Computed values

compound	symmetry	case	theory	remark	result
cubic gold dialuminide	Fm-3m, #225	substrate-free layer, 0.85 nm thick, parallel to the (110) plane, 4 atomic layers thick, [001] transport direction, T = 300 K	PBEsol + non-self-consistent spin-orbit coupling on rescaled r²SCAN geometries	not checked against measurements	conductance per unit width in the ballistic limit 6.69 G₀/nm; Sharvin conductance per unit cross section G_Sh/A 0.611 ×10¹⁵ S/m²; area-normalized ballistic conductance relative to bulk 0.924; conductivity ratio σ/σ_bulk assuming equal, constant relaxation times 0.543
O interstitial near the Si(001) interface with HfSiO4	-	0.8 Å into the Si from interface 2, the lower (001) face of Si against HfSiO4, bonded to 2 Si at charge 0, bonded to 1 Hf + 1 Si at charge -2	DFT-HSE06	one site in one model; one charge is only metastable; its depth differs with its charge; this method missed its lab check; includes rebonding	mass-weighted distortion ΔQ (0/-1) 13.1 amu^½ Å
GaAs (F-43m) with Ca replacing 1.56% of the Ga atoms (3.4×10²⁰ cm⁻³)	-	periodic neutral impurities, r2SCAN lattice of the undoped host, spin-orbit coupling neglected	TASK on r²SCAN geometries	not checked against measurements	dopant-induced energy shift of the lowest-lying state split from the valence-band edge -0.353 eV; SW of the lowest VBM sublevel 8 %; doping-induced shift of the second-lowest sublevel of the split valence band edge 0.046 eV; spectral weight of the second-lowest VBM-derived level 90 %
amorphous ternary oxide containing indium and zinc in a mole ratio of 1 to 5	-	O atom (bonded to 1 In and 3 Zn; 3.92 Å from the defect) at an O vacancy (charge 0; the missing O was bonded to 1 In and 3 Zn; nearest metals Zn at 1.7 Å, Zn at 1.9 Å, Zn at 2.0 Å, In at 2.6 Å and Zn at 3.1 Å)	DFT-r2SCAN	such values missed their lab check; a learned potential made the glass; it may ionize in a larger cell	oxygen-17 quadrupolar coupling C_Q -2.18 MHz; EFG asymmetry parameter η 0.33
an extra Mn atom in organosilicate glass (SiCOH) with one methyl group to each Si	-	Fermi level at mid-gap	HSE06 on r²SCAN geometries	not checked against measurements; the glass is a bond-switching model; a higher charge may be more stable; no lower charge was tried	q of the most stable charge state 1 e
gas-phase reaction HfCp2Cl2 + Si(NH2)4 → Hf(NHSi(NH2)3)Cp2Cl + HCl	-	second reactant: a molecular model of an amino group; surface modeled: silicon nitride	r²SCAN-D4//ωB97X-D3(BJ)	not checked against measurements	molar reaction enthalpy Δ_rH at T = 298 K 83.4 kJ/mol
atomic H adsorbed on Si-terminated NbSi2(10-12) precovered with 5.9 C per nm²	-	1.53 nm² cell	rev-vdW-DF2	the surface itself rearranges; the layer rearranges into a lower form than its reference; the layer has a lower arrangement that the search missed; the search may have missed a lower arrangement of the layer; the layer is metastable	shortest adsorbate-to-substrate H–Si bond distance 1.69 Å; shortest adsorbate-to-substrate H–Nb bond distance 1.93 Å
amorphous In-Ga-Zn oxide (In:Ga:Zn = 1:2:1)	-	O atom (bonded to 2 In and 1 Ga at 1.85 to 2.12 Å), defect-free, quenched sample 5	r²SCAN with semicore states	such values missed their lab check; a learned potential made the glass	oxygen-17 quadrupolar coupling C_Q -3.48 MHz